SrCaAg2Cu2Si4 [No. 21] by RPA@r2SCAN => excess enthalpy over a mechanical mixture of I-4m2 SrAgCuSi2 and I-4m2 CaAgCuSi2 2.255 meV per atom